amorphous oxide with a metal composition of In:Ga:Zn = 2:1:2, O atom (neighbours Ga at 1.88 Å (which has 3 O), Ga at 1.88 Å (5 O), Zn at 2.32 Å (5 O), In at 2.51 Å (5 O); 3.17 Å from the defect) at an O vacancy (charge +1; the missing O was bonded to 1 In and 2 Ga; nearest metals Ga at 1.6 Å, Ga at 2.0 Å, In at 2.5 Å, Zn at 3.4 Å and Zn at 3.5 Å) by r2SCAN meta-GGA (remark: a learned potential made the glass; the structure isn't a minimum in HSE06; it may ionize in a larger cell; this form is never the stable one in HSE06) → l = 0 component of the spin population in the atom's PAW augmentation sphere 0.004 electrons, l = 1 projected spin population in the atom's PAW augmentation sphere 0.050 electrons
a-InGaZnO4 obtained at a quenching rate of 3 K ps⁻¹, Ga atom (bonded to 4 O; 3.72 Å from the defect) at an O vacancy (charge +2; the missing O was bonded to 2 Ga and 2 Zn; nearest metals Ga at 2.1 Å, Zn at 2.2 Å, Zn at 2.3 Å, Ga at 2.3 Å and In at 3.4 Å) by LAK on r2SCAN geometries (remark: such values missed their lab check; a learned potential made the glass) → ⁷¹Ga C_Q 17.4 MHz
the aqueous cleavage of the Si-N bond of Si(NH2)(OH)2-NH2 (a cluster model of silicon nitride) by F⁻, 3 further explicit waters, etchant at 1 mol/L, associative path by DLPNO-CCSD(T)/CBS//B3LYP-D4 plus ωB97M-V/SMD solvation (remark: this method missed its lab check; the change with temperature is unreliable; ωB97M-V's Si-N barriers are far below those from measured etch rates) → log10 of the reaction rate per bond in 1/s from the Eyring equation at 80 °C with 1 M etchant 1.6
NHN adsorbate on the mixed molybdenum/nitrogen termination of beta-Mo2N(001) by optB88-vdW//rev-vdW-DF2 (remark: the same calculation in rev-vdW-DF2 missed its lab check) → reaction energy of formation from gaseous NH3 and gaseous H2 -0.03 eV
[In(C2O4)3]³⁻ in aqueous solution, distorted octahedral, singlet, ligand bound by 6 carboxyl O; ligand, in any protonation state: oxalate by ωB97M-V/SMD//B3LYP-D4 with no outer waters → HOMO level -9.822 eV, LUMO energy (may be a diffuse state) 0.699 eV, solvation energy ΔE_solv in implicit solvent -1371.1 kJ/mol, μ (center-of-mass origin) 0.14 D
gaseous ZrCl4(thf), name: tetrachloro(tetrahydrofuran)zirconium by ωB97M-V//ωB97X-D3(BJ) → Zr 4d weight in the excess-electron MO of the relaxed anion 74 %, Cl 3p weight in the excess-electron MO of the relaxed anion 16 %, contribution from outside the free atoms' occupied shells to the extra electron's orbital in the optimised anion 11 %, RMS radius of the excess-electron orbital in the relaxed anion 1.6 Å
O2 Si1 (#152), α-quartz type, equibiaxial tensile strain in the (0001) plane, relaxed along the plane normal by r2SCAN meta-GGA (remark: not checked against measurements; in r2SCAN an instability sets in before the peak; the crystal gives way abruptly) → biaxial σ_ideal (true stress, first peak) 55.9 GPa, engineering strain at the ideal biaxial strength 39 %
surface decomposition of CH2CH* to C2H2* + H* on the Al termination of Al3Ta(110) by rev-vdW-DF2 → TS C···H distance (bond cleavage) 1.62 Å, magnitude of the imaginary frequency at the transition state in the rigid-slab approximation 682 cm^-1, net Bader charge of the adsorbate at the transition state -2.07 e, zero-point vibrational energy correction to the forward reaction barrier -0.16 eV
a-Al2O3/a-InGaZnO4 stack, model's 8 In atoms bonded to six O in the amorphous InGaZnO4 in a stack by PBEsol on HSE06 geometries (remark: atoms' shifts narrowly missed their lab check; one small model of the interface) → mean initial-state In 3d BE shift vs. the mean line inside the a-InGaZnO4 -0.14 eV, min. initial-state In 3d CLS (vs. a-InGaZnO4 interior average) -0.43 eV, maximum In 3d binding-energy shift in the initial-state approximation, referenced to the mean in the amorphous InGaZnO4 interior 0.22 eV
an isolated pair of neutral Sb and Pt atoms, lowest electronic state found, positive if the Pt end is positive by scalar-relativistic r2SCAN → dipole moment with the atoms 0.4 Å apart 0.61 D, dipole moment with the atoms 0.45 Å apart -0.36 D, dipole moment with the atoms 0.5 Å apart 1.79 D, dipole moment with the atoms 0.6 Å apart -1.94 D, dipole moment with the atoms 0.7 Å apart -2.73 D, dipole moment with the atoms 0.8 Å apart -2.88 D
gas-phase reaction Rh(MeCp)(chd) + NH3 → Rh(NH2)(chd) + MeCpH, chd: 1,3-cyclohexadiene by ωB97M(2)//PBE0-D3(BJ) (remark: not checked against measurements; the saddle lies below the separated products; the barrier from the reactants' complex may be much higher) → single-step enthalpy barrier at 298 K from separated reactants 175.2 kJ/mol
amorphous Al2O3 with 7.2 OH/nm², reaction Mo(CO)6 → Mo(CO)5* + CO at a full inhibitor layer of benzotriazole (bound by benzotriazole + OH* → C6H4N3* + H2O; 3.6 per nm²), 1.11 nm² slab cell, gas phase at 10 Pa by transition-state theory on rev-vdW-DF2//r2SCAN+rVV10 (remark: not checked against measurements; from a constrained structure, not a true saddle; one patch of a glass that a learned potential made; the final products' energy is unknown; the slab has a lower form; with estimated vibrations) → log10(r_net / s⁻¹) per site at 150 °C, competing reactions neglected -68.5, log10(r_net / s⁻¹) per site at 250 °C, competing reactions neglected -55.5, log10(r_net / s⁻¹) per site at 350 °C, competing reactions neglected -46.6
second intermediate in the aqueous cleavage of the Si-Si bond of SiH(SiH3)(OH)-SiH3 (a cluster model of silicon) by F⁻, 3 further explicit waters, etchant at 1 mol/L, associative path; at this point: with the bond broken and a new group on the center by ωB97M-V/SMD//B3LYP-D4 → q_IAO(central Si) 1.26 e, q_IAO(leaving Si) -0.20 e, Si-F WBO (newly formed bond) 0.58
dimerized Si(100)-(2×1) surface saturated with one H atom per dimer atom, reaction butanal → C4H8O(H)* (in which the surface's Si-H bond parts, with what it took from the surface in brackets), 1.18 nm² slab cell, gas phase at 10 Pa by transition-state theory on r2SCAN+rVV10 (remark: this method missed its lab check on sticking probabilities; with estimated vibrations) → log10(r_net / s⁻¹) per site at 150 °C, competing reactions neglected -11.3, log10(r_net / s⁻¹) per site at 250 °C, competing reactions neglected -9.3, log10(r_net / s⁻¹) per site at 350 °C, competing reactions neglected -7.9, log10(r_net / s⁻¹) per site at 450 °C, competing reactions neglected -6.9
the reaction CH2CHCHCCH2* → CH2CCHCCH2* + H* on Si-terminated PtSi(011) (axes b < a < c) by harmonic transition-state theory on optB88-vdW//rev-vdW-DF2 (remark: the same calculation in rev-vdW-DF2 missed its lab check on barriers) → log10(k_f/s⁻¹) at 200 °C -6.3, log10(k_f/s⁻¹) at 300 °C -2.9, log10(k_f/s⁻¹) at 400 °C -0.6, common logarithm of the rate constant of the back reaction in s⁻¹ per site, at 300 °C and unit coverages 1.7, common logarithm of the reaction probability per molecule striking the surface from the gas at 300 °C 0.0
W2Cl10(cr), molecular crystal, SG P-1, 1 f.u./primitive cell, hypothetical structure modeled on the Mo analog by rev-vdW-DF2 (remark: this method missed its lab check on differences between like compounds; melting and decomposition are ignored; the crystal's vibrations may need more k-points; the crystal's electronic state is unsure; this functional's sublimation energies depend on the pseudopotentials) → log₁₀[p_vap(25 °C)/Pa] -2.6, log₁₀[p_vap(75 °C)/Pa] -0.1, log₁₀[p_vap(125 °C)/Pa] 1.9, log₁₀[p_vap(175 °C)/Pa] 3.3, sublimation temperature at 1 Torr vapor pressure 407 K
CF on amorphous HfO2 with 6.7 OH/nm², adsorbed without dissociation, 0.84/nm² by r2SCAN+rVV10 (remark: one small patch, and a learned potential made the glass; at best metastable, as a reacted form is lower in r2SCAN+rVV10; a bond of the surface opens) → deformation energy of the surface 2.00 eV, energy cost of distorting the adsorbate from its free geometry to its adsorbed geometry 0.25 eV, interaction energy between the deformed adsorbate and the deformed surface -4.89 eV, E_ads,nl (nonlocal dispersion part of the adsorption energy) -0.17 eV, ZPE change on adsorption 0.11 eV, highest harmonic wavenumber of the adsorbate 1230 cm^-1
NiCl2(10-14), reaction Ni(OiPr)* + Cl* → Ni vacancy + NiCl(OiPr)(g) at a top Ni atom (originally bonded to 5 Cl), 1.44 nm² cell by r2SCAN+rVV10 (remark: not checked against measurements) → etch product desorption energy 3.51 eV
an isolated pair of neutral Ar and Ni atoms, lowest electronic state found, head-on collision, by centre-of-mass energy by scalar-relativistic Hartree-Fock (remark: not checked against measurements) → distance of closest approach at 1 eV 2.441 Å, distance of closest approach at 3 eV 1.950 Å, distance of closest approach at 10 eV 1.536 Å, distance of closest approach at 30 eV 1.219 Å, distance of closest approach at 100 eV 0.912 Å, distance of closest approach at 300 eV 0.695 Å
the aqueous cleavage of the Si-C bond of SiF3-CH2SiH3 (a cluster model of SiC or SiCO) by F⁻, 3 further explicit waters, etchant at 1 mol/L, associative path by PBE0-D3(BJ)/SMD//B3LYP-D4 (remark: this method missed its lab check; no saddle was found, so a constrained structure stands in for it; in ωB97M-V/SMD it lies below a neighboring minimum, so is no barrier from that side) → Gibbs free energy change at 25 °C from the separated reactants to transition state 1 (Si-F bond-forming step) 33.1 kJ/mol
polar o-Hf0.5Zr0.5O2 with 6.25% of the cations replaced by Y and 1.56% of the O sites left vacant as compensation, (001) epitaxial film, biaxial strain of -3%, alloy modelled by one Hf15Zr15Y2O63 SQS, spatially uniform switching by oxygen transit through the metal planes, via Pbcm by DFT-LDA (remark: the same calculation in r2SCAN+rVV10 missed its lab check; real films switch at far lower fields) → theoretical intrinsic coercivity from the steepest slope of the polarization-reversal path, forward 19.4 MV/cm, intrinsic coercive field from the maximum slope of the switching path, backward 17.4 MV/cm
Cu2O (Pn-3m), interstitial Co, in the growth that favours it most, with chemical potentials relative to the elements of -1.34 eV for Co by r2SCAN with HSE06 band edges (remark: a lower state may be missing; not checked against measurements) → E_form at the VBM (q = +1) 2.50 eV, defect formation energy with E_F halfway between the VBM and CBM 3.52 eV
H_i in a-In-Ga-Zn-O (In:Ga:Zn = 4:2:3), S5 (168-atom structural model) by HSE06 (relaxed in HSE06) (remark: a learned potential made the glass; not checked against measurements; the RPA puts such levels lower in energy) → +1/-1 charge-state transition level measured downward from the CBM (each charge at its preferred site, non-hydride configurations excluded at -1) -1.10 eV, (+1/-1) charge transition level below the conduction band minimum, between the most stable site of each charge state -0.83 eV
Al0.25Ga0.75N/GaN(0001) with the Al0.25Ga0.75N coherently strained to the substrate, mean line of the regular Ga atoms inside the Al0.25Ga0.75N in a stack by PBEsol ΔSCF on HSE06 geometries (remark: one small model of the interface; the alloy is an ordered stand-in; includes this model's interface dipole) → Ga 2p binding energy shift relative to the average inside the GaN layer 0.10 eV